Simulation summary

We ran r2SCAN meta-GGA on the (101) surface of YNiSi3 [Cmmm] (no spin) and found that its surface energy γ is 1.57 J m-2.
We ran r2SCAN meta-GGA on wurtz-stannite Cu2MgSiSe4 and found that its theoretical VBM–CBM gap is 1.34 eV.
We ran r2SCAN meta-GGA on Tl2HfO3 [Pnma] and found that its mass density is 8.04 g/cm³, its formation energy with respect to competing phases is 58 meV atom⁻¹ and its atomization energy per atom is 5.36 eV/atom.
When Y3Al3Mo2O12 [Ia-3d] is calculated with a learned potential, on a structure that the potential relaxed and DFT didn't, the mean atomic volume of the structure optimised with a machine-learned potential and not with DFT is 11.62 A^3/atom, the MLIP formation energy (MLIP-relaxed structure, no DFT relaxation) is -3.224 eV/atom and the energy relative to competing phases from a machine-learning potential, on a geometry optimized with the potential but not with DFT is 98 meV atom⁻¹.